DFT results

| Compound | Case | Theory | Remark | Segregation energy from a substitutional site in bulk Cu (negative if bound) (most stable site) [eV] |
|---|---|---|---|---|
| phosphorus at the Σ13 (510)[001] symmetric tilt boundary of face-centered cubic Cu | areal solute density 1/0.98 nm⁻² | r2SCAN meta-GGA | this method missed its lab check | -0.81 |